crystal	symmetry	case	theory	remark	result
missing oxygen atom near the interface of o-HfO2(100) on a-Al2O3	-	4.6 Å into the orthorhombic HfO2 from interface 2, at a site bonded to 3 Hf	HISS	one site in one model; a metastable level in HSE06; the same calculation in HSE06 missed its lab check	ε(0/-1) above the valence band of orthorhombic-phase HfO2 6.26 eV; ε(-1/-2) above the valence band of orthorhombic-phase HfO2 5.90 eV
Al3V	No. 139	brittle cleavage parallel to the (110) crystallographic plane, D022 structure, cut between atomic planes 1.32 Å apart, with Al outermost on one side and V and Al on the other	RPBE on rescaled r²SCAN geometries	not checked against measurements	relaxed work of separation W_sep in the 1×1 surface cell (both surfaces combined) 3.42 J m⁻²; unrelaxed work of separation (both surfaces combined) 3.60 J m⁻²; rigid-block cohesive strength estimated at the separation of maximum traction in r2SCAN 25.4 GPa
atomic Co adsorbed on Co/Si-terminated CoSi(100) precovered with 12.8 Si per nm²	-	1.17 nm² cell	rev-vdW-DF2	the surface itself rearranges	net charge of the adsorbed species by Bader analysis -0.67 e; change in work function due to adsorption 0.05 eV; highest harmonic wavenumber of the adsorbate 296 cm^-1
wurtzite AlN	P63mc	interstitial N next to interstitial N, charge -1, C1 symmetry, atom: one of the defect's two N, with 1 N and 3 Al as neighbours	r²SCAN	the defect has a further local mode, which wasn't calculated	largest eigenvalue of the on-site force-constant matrix (all other atoms held fixed) 49.6 eV/Å²; self-force constant along the middle principal axis with the rest of the lattice frozen 28.2 eV/Å²; lowest eigenvalue of the single-atom Hessian (all other atoms frozen) 14.0 eV/Å²
the reaction Co(acac)3(g) + Si2H6(g) → CoSi2(s) + 3 CH3CCH(g) + 6 CO(g) + 15/2 H2(g)	-	acac: acetylacetonate	ωB97M(2) with measured sublimation enthalpies and rev-vdW-DF2's formation energy of the solid	the same calculation in ωB97M-V missed its lab check	heat of reaction at 298 K (ΔH) 9.79 eV
sapphire (Al2O3)	-	complex formed by a C-for-Al substitution and a Zn-for-Al substitution, charge +2, spin 1, about C1 symmetry, nucleus: Al with 6 O at 1.79 to 2.00 Å, 3.32 Å from the atom with the most spin	PBEsol on HSE06 geometries	the isotropic part lacks core polarization	²⁷Al isotropic hyperfine coupling constant -11.1 MHz; b(²⁷Al) = (A∥ − A_iso)/2 0.41 MHz
O2* dissociation to 2 O* on Ru(10-15) + 1.2 dmbd/nm²	-	1.69 nm² cell, dmbd: 2,3-dimethylbutadiene	harmonic transition-state theory on rev-vdW-DF2	this method missed its lab check on clean surfaces' barriers; an adsorbed state may be short-lived; it may split as it lands	log10 of the forward rate coefficient in s⁻¹ at 200 °C 13.0; log10 of the forward rate coefficient in s⁻¹ at 300 °C 13.0; log10 of the forward rate coefficient in s⁻¹ at 400 °C 13.0
wurtzite AlN with Be on 4.17% of the cation sites and Sn on 4.17% of the cation sites	-	stress-free, one quasi-random Al44Be2Sn2N48 cell, uniform polarization reversal through the layered hexagonal structure	HSE06 on r²SCAN+rVV10 geometries	-	theoretical VBM–CBM gap (at the transition state) 4.08 eV